Crystal & System & Functional & Remark & Result \\
\hline
Mo(PF)F* → MoF* + PF* on Mo(110) & - & r²SCAN+rVV10//rev-vdW-DF2 & this method puts whole depositions too far uphill & energy of reaction with all species adsorbed separately 0.14 eV \\
the reaction Ru(chd)(CO)2* → Ru(CO)2* + chd* on Ru(10-15) & chd: 1,3-cyclohexadiene & r²SCAN+rVV10//rev-vdW-DF2 & this method puts whole depositions too far uphill & energy of reaction with all species adsorbed separately -0.23 eV \\
amorphous SiO$_2$ surface with an OH density of 4.1 nm⁻² & reaction O-H* + SiMe3(OMe) → O-SiMe3* + MeOH (SiMe3(OMe) = methoxytrimethylsilane), 1.45 nm² supercell & ωB97M-V//r²SCAN+rVV10 & not checked against measurements; one patch of a glass that a learned potential made; the slab has a lower form & reaction energy from the separated reactants to the adsorbed products -0.88 eV; reaction energy from the separated reactants to the separated products -0.42 eV; energy cost of desorbing the volatile by-product 0.46 eV \\